Hg5 S3 Se2 in C2, (100) surface plane, 18.9 Å film | WC | ionization potential (IP): 5.6 eV
Ac2 H4 S2 Sr1 in I4/mmm, (100) surface plane, 6.2 Å film | vdW-DF-cx | ionization potential (IP): 3.7 eV
Ba2 I2 Mg1 S2 in I4/mmm, (100) surface plane, 5.0 Å film | r2SCAN+rVV10+SOC | ionization potential (IP): 5.8 eV
Au1 Bi1 Ca1 Se3 in P2$_1$/m, (001) surface plane, 9.5 Å film | PBEsol+D3 | ionization potential (IP): 5.3 eV
Hg1 Li2 Se4 Si1 in I-42m, (100) surface plane, 11.4 Å film | GGA-PBEsol | ionization potential (IP): 5.0 eV
BaYAgSe3 in Cmcm, (110) surface, 12.1 Å film | HSE | ionization potential (IP): 5.2 eV
C2 K1 Rb1 in Pnma, (010) surface plane, 5.7 Å film | SCAN+rVV10 | ionization potential (IP): 3.4 eV
Br2 Cl4 Rb2 Ti1 in I4/mmm, (100) surface plane, 7.1 Å film | HISS | ionization potential (IP): 8.1 eV
Mg1 Sn1 Sr1 in Pnma, (001) surface plane, 8.7 Å film | TM | ionization potential (IP): 2.5 eV
Be1 P2 in P4$_1$2$_1$2, (001) surface plane, 8.5 Å film | LDA | ionization potential (IP): 5.6 eV
Al1 Ba1 F1 Ge1 in P4/nmm, (101) surface plane, 3.9 Å film | HSE | ionization potential (IP): 3.6 eV
Hg1 Mg1 Te2 in I-42d, (110) surface plane, 9.1 Å film | LDA | ionization potential (IP): 5.6 eV
Ba2 Se4 Ti1 in I4/mmm, (100) surface plane, 7.4 Å film | HSE (remark: doubtful: the cell's symmetry or starting geometry may have kept it from a lower structure) | ionization potential (IP): 4.5 eV
Al1 Bi1 Te3 in P2$_1$/m, (010) surface plane, 8.3 Å film | r²SCAN | ionization potential (IP): 5.3 eV
S3 Sn1 Zr1 in Pnma, (010) surface plane, 3.7 Å film | GGA-PBEsol | ionization potential (IP): 6.3 eV
S1 Se4 Sn5 in I4/mmm, (100) surface plane, 8.4 Å film | TM | ionization potential (IP): 4.6 eV
As1 P1 in P2$_1$/m, sheet, 1 layer | rVV10 | ionization potential (IP): 5.6 eV
NiV2F12 in P-1, sheet, 2 layers | rVV10 | ionization potential (IP): 8.2 eV
Al1 In4 P1 Sb4 in Imm2, (010) surface plane, 11.2 Å film | r²SCAN | ionization potential (IP): 4.7 eV
Cd1 Hg2 S3 in Cc, (010) surface plane, 18.6 Å film | HSE | ionization potential (IP): 6.1 eV
B1 Ga3 N2 P2 in P3m1, (11-20) surface plane, 5.0 Å film | HSE | ionization potential (IP): 5.8 eV
Ac1 Bi2 K1 Li2 in P-3m1, (11-20) surface plane, 7.3 Å film | GGA-PBEsol | ionization potential (IP): 3.5 eV
In1 O4 P1 in I-4, (100) surface plane, 5.2 Å film | r²SCAN | ionization potential (IP): 8.5 eV
O7 Sc2 Zr2 in C2/m, (010) surface plane, 4.4 Å film | HSE | ionization potential (IP): 7.0 eV